Computed values

[HSE12s] Ba2Au4Ga3Sb [C222, no. 21], La_{Ba}, 1/6 substitution: D(E) averaged from about 0.4 eV below to about 0.4 eV above EF = 0.436 states/eV per atom
[DFT-r2SCAN] Cu5SbAs2Se8 [P1, no. 1], large pair separation: D(E) averaged from about 0.4 eV below to about 0.4 eV above EF = 0.441 states/eV per atom, binding energy Eb of the defect pair (negative for attraction) = -0.616 eV
[GAM] YHfNi2Al4 [Amm2], neutral Al-on-Ni antisite (next to 6 Al and 3 Hf), 32-atom cell: D(E) averaged from about 0.4 eV below to about 0.4 eV above EF = 0.436 states/eV per atom
[rev-vdW-DF2] Ti2Cr2C3N [R-3m, no. 166]: D(E) averaged from about 0.4 eV below to about 0.4 eV above EF = 0.564 states/eV per atom
[DFT-PBEsol] Pt5Pd [P4/mmm, no. 123], Li_{Pd}, 1/4 substitution: D(E) averaged from about 0.4 eV below to about 0.4 eV above EF = 1.416 states/eV per atom
[DFT-HSE06] Ti2Ag [I4/mmm, no. 139], Sn_{Ti}, 1/18 substitution: D(E) averaged from about 0.4 eV below to about 0.4 eV above EF = 0.451 states/eV per atom
[HISS] Ba2Zn3In2 [C2/m, no. 12], Ga_{Zn} (4-fold site), 1/12 substitution: D(E) averaged from about 0.4 eV below to about 0.4 eV above EF = 0.562 states/eV per atom
[DFT-r2SCAN] Ca3Pd7Ag2 [C2/m, no. 12]: D(E) averaged from about 0.4 eV below to about 0.4 eV above EF = 0.428 states/eV per atom
[SOGGA] Sr2SnGe2 [P4/mbm]: D(E) averaged from about 0.4 eV below to about 0.4 eV above EF = 0.470 states/eV per atom
[DFT-r2SCAN] TiNi3Si4 [Pm, no. 6], V_{Si}× (site 2 of 4), 32-atom host supercell: D(E) averaged from about 0.4 eV below to about 0.4 eV above EF = 0.517 states/eV per atom
[DFT-PBEsol] Ti4CrN5 [R-3m, no. 166]: D(E) averaged from about 0.4 eV below to about 0.4 eV above EF = 0.438 states/eV per atom, spin polarization P close to the Fermi level = 4.65 %, largest single-site spin moment (m_max) = 1.894 μB
[optB88-vdW] cubic Laves phase ScAl2, Cd_{Al}, 1/16 substitution: D(E) averaged from about 0.4 eV below to about 0.4 eV above EF = 0.598 states/eV per atom
[DFT (LDA)] FeAl6 [Cmcm], Sb substituting for Fe, 1 in 4: D(E) averaged from about 0.4 eV below to about 0.4 eV above EF = 0.421 states/eV per atom
[DFT-HSE06] ZrCo2BSi [I4mm, no. 107], C_{B}, 1/5 substitution (remark: doubtful: the average over energy may be far from the value at the Fermi level itself, and can even change the other way): D(E) averaged from about 0.4 eV below to about 0.4 eV above EF = 0.285 states/eV per atom
[AM05] L12 Ni3Fe [Pm-3m, no. 221]: D(E) averaged from about 0.4 eV below to about 0.4 eV above EF = 0.899 states/eV per atom, spin polarization P close to the Fermi level = -60.92 %, largest single-site spin moment (m_max) = 2.834 μB; vs observed: ordered moment = 3 μB (for Fe, ordered alloy, approximate value, neutron scattering)
[HSEsol] Pd7SnP2Te2 [I4/mmm, no. 139], Sb_{Te}, 1/4 substitution (remark: doubtful: the average over energy may be far from the value at the Fermi level itself, and can even change the other way): D(E) averaged from about 0.4 eV below to about 0.4 eV above EF = 0.287 states/eV per atom
[DFT-HSE06] Sc4PdNi3 [R-3m, no. 166], Au_{Pd}, 1/4 substitution: D(E) averaged from about 0.4 eV below to about 0.4 eV above EF = 0.524 states/eV per atom
[HISS] Ni2In3 [P-3m1, no. 164], Sc_{Ni}, Sc doping level: 16.7%: D(E) averaged from about 0.4 eV below to about 0.4 eV above EF = 0.283 states/eV per atom
[OFR2] FeCo4 [P-3m1, no. 164]: D(E) averaged from about 0.4 eV below to about 0.4 eV above EF = 0.914 states/eV per atom, spin polarization P close to the Fermi level = -60.48 %, largest single-site spin moment (m_max) = 2.524 μB
[DFT-r2SCAN] YPdGe2 [C2/m, no. 12]: D(E) averaged from about 0.4 eV below to about 0.4 eV above EF = 0.322 states/eV per atom
[DFT-HSE06] ordered Ti2Ta0.5Nb0.5P [Amm2, no. 38]: D(E) averaged from about 0.4 eV below to about 0.4 eV above EF = 0.495 states/eV per atom, Hill-averaged shear modulus GH = 99.93 GPa, aggregate Young's modulus Y (VRH) = 254.5 GPa, maximum zone-centre vibrational frequency of the computational cell = 425.9 cm⁻¹, formation energy referenced to the Cmcm phases of Ti2TaP and Ti2NbP = -0.038 meV per atom, νH = 0.274
[r²SCAN+D3(BJ)] Ca4Au5Si3 [Cm, no. 8]: D(E) averaged from about 0.4 eV below to about 0.4 eV above EF = 0.307 states/eV per atom
[MS1] IrPd3Ni4Si8 [Cm, no. 8]: D(E) averaged from about 0.4 eV below to about 0.4 eV above EF = 0.283 states/eV per atom
[N12] CaMnRhP2 [I-4m2, no. 119]: D(E) averaged from about 0.4 eV below to about 0.4 eV above EF = 0.493 states/eV per atom